Computed values

We ran r2SCAN on Na4WO5 (space group C2/m) and found that its net magnetization is 0.00 μ_B/atom.

We ran r2SCAN on BaIn2Sn2Sb2 (space group R-3m) (remark: without spin-orbit coupling) and found that its calculated bandgap is 0.00 eV.

We ran r2SCAN on V2Pd4Au3 (space group Immm) and found that its volume per atom is 15.6 Å³ per atom.

When BiPtO4 (space group P-1) is calculated with r²SCAN+rVV10, the volume per atom is 12.9 Å³ per atom.